Computed values

trigonal ordered Sn0.25Si0.75C (P3m1, #156), (11-20) face, slab thickness = 4.8 Å by PET-OMAD-S (machine-learned potential) => surface energy σ 2.3 J/m²
L11 NiCu, (11-20) face, slab thickness = 5.0 Å by DFT-PBE => surface energy σ 2.0 J/m²